Calculated properties

Formula & Symmetry & Case & Functional & Remark & Energy of formation [eV] \\
\hline
ordered Mg0.6Zn0.4O & R-3m & V_{O}⁰ defect (next to 6 Mg), 40-atom supercell, elemental reference states & MACE-MPA-0 (machine-learned potential) & - & 7.14 \\
TaNb2CN2 & Immm & V_{Nb}⁰ defect, 30-atom supercell, elemental reference states & PET-OMat-S (machine-learned potential) & - & 0.98 \\
LiPtAl2 & Fm-3m & neutral Al-on-Li antisite, 32-atom cell, from the pure elements & PBEsol & doubtful & 1.86 \\
Ga3PSb2 & P3m1 & Ga_{i}⁰ defect, 24-atom supercell, elemental reference states & PET-MAD-S 1.6 (machine-learned potential) & - & 2.09 \\
TiIrO4 & Cmmm & V_{O}⁰ defect (next to 1 Ir and 2 Ti), 24-atom supercell, elemental reference states & LDA & doubtful: it includes the strain energy of another functional's geometry & 4.59 \\
NaAlSi & P4/nmm & O_{i}⁰ defect, 24-atom supercell, elemental reference states & r2SCAN & doubtful & -3.55 \\
Be4CuAl & Cm & neutral Cu-on-Be antisite (12-fold site), under -4.5% of biaxial strain in the (110) plane, 36-atom cell, from the pure elements & PW91 & doubtful: it includes the strain energy of another functional's geometry & -0.13 \\
cadmium pyrotantalate (Cd2Ta2O7) & Fd-3m & V_{O}⁰ defect (4-fold site), 44-atom supercell, elemental reference states & SevenNet-l3i5 (machine-learned potential) & - & 3.87 \\
ordered Ge0.5Si0.5O2 & Cmmm & Ge_{Si}⁰ defect, 48-atom supercell, elemental reference states & PET-OMat-S (machine-learned potential) & - & 3.02 \\
copper germanide (Cu3Ge) & P-6m2 & V_{Cu}⁰ defect (next to 12 Cu), 36-atom cell, Cu-rich growth conditions & r2SCAN & doubtful: it includes the strain energy of another functional's geometry & 1.23 \\
ordered AlAs0.5P0.5 & P3m1 & Al_{i}⁰ defect, 48-atom supercell, elemental reference states & LDA & doubtful & 3.07 \\
Ti & P6/mmm & neutral Ti vacancy (14-fold site), 36-atom cell, from the pure elements & GFN1-xTB (tight binding) & - & 0.76 \\
Ga3P2As & P-4m2 & V_{Ga}⁰ defect (site 3 of 4), 24-atom supercell, elemental reference states & PBEsol & - & 4.27 \\
CdHg2Te3 & P3m1 & Cd_{Te}⁰ defect (next to 4 Hg), 24-atom supercell, elemental reference states & PBEsol & - & 1.45 \\
ordered WS0.25Se1.75 & P3m1 & V_{Se}⁰ defect (site 3 of 7), 36-atom supercell, elemental reference states & vdW-DF-C09 & doubtful: it includes the strain energy of another functional's geometry & 3.01 \\
vanadyl phosphate (VPO5) & C2/m & v_{V}⁰ defect, 28-atom supercell, elemental reference states & PBEsol & doubtful & 11.84 \\
Sn2SiGe3 & P3m1 & neutral Ge vacancy (next to 1 Ge and 3 Sn), 24-atom cell, from the pure elements & PBEsol & - & 1.59 \\
LaYAl2O6 & R32 & V_{O}⁰ defect (6-fold site), 40-atom supercell, elemental reference states & PBE & doubtful: it includes the strain energy of another functional's geometry & 6.07 \\
C49 zirconium disilicide & - & V_{Zr}⁰ defect, 30-atom cell, Si-rich growth conditions & PET-MAD-S 1.6 (machine-learned potential) & - & 2.03 \\
iridium oxide (IrO2) & P42/mnm & V_{O}⁰ defect, 24-atom cell, O-rich growth conditions & r2SCAN & doubtful: it includes the strain energy of another functional's geometry & 3.60 \\
fluorite-type nickel disilicide & - & V_{Ni}⁰ defect, 24-atom cell, Ni-rich growth conditions & SevenNet-l3i5 (machine-learned potential) & - & 1.44 \\
calcite CaCO3 & R-3c & neutral Ca vacancy, 40-atom cell, from the pure elements & PBEsol & - & 9.96 \\
β-LiPb & - & V_{Pb}⁰ defect, 32-atom cell, Pb-rich growth conditions & PBE & doubtful & 0.72 \\
GeSi2N4 & P21/m & V_{N}⁰ defect (site 3 of 4), 28-atom supercell, elemental reference states & PET-OMat-S (machine-learned potential) & - & 4.76 \\